Calculated properties

a mean-field microkinetic model on r²SCAN+rVV10//rev-vdW-DF2 (worse than guessing on published processes) predicts that the NbSi2 film grown by thermal ALD from sequential Nb(CH3O)5 and Si2H6 exposures, in that order, on Si-terminated NbSi2(10-12) (doses: 10 Pa for 2 s then 100 Pa for 10 s, with 5 s purges) (remark: this model missed its lab check; growth from the precursor alone may be false; the model has no sink for the precursor's carbon, so any that stays limits growth; saturation is unsure, as dense layers rebuild the surface; no growth of NbSi2, with solid SiC favoured; that may be false, as this functional puts deposition too far uphill; not yet steady) has a net Nb growth per cycle at 100 °C of 0.030 atoms/nm² and a net Si growth per cycle at 100 °C of 0.059 atoms/nm².